- La2BiAs (R-3m): DFT (PBEsol) mass density 7.366 g/cc, mean distance to the closest neighbouring atom 3.123 Å, a-axis lattice constant 4.452 Å, unit-cell edge length c 22.13 Å, mean distance between the bismuth site and the 6 closest atoms 3.252 Å
- In4Al3P6Bi (Cm, monoclinic): r2SCAN+D3(BJ)-ATM (remark: doubtful) mean clamped-ion dielectric constant 9.726, isotropically averaged refractive index n(λ → ∞) 3.119